Calculated properties

r²SCAN run on monoclinic RhPtGa2 (P21) finished: magnetic moment = 0.00 Bohr magnetons per atom
GGA-PBE run on Mg2PtCd (Fm-3m) finished: magnetic moment = 0.00 Bohr magnetons per atom
HSE run on cubic Cs2LaIO6 (Fm-3m) finished: magnetic moment = 0.00 Bohr magnetons per atom
HSE run on Cs2CF6 (Fm-3m) finished: magnetic moment = 0.00 Bohr magnetons per atom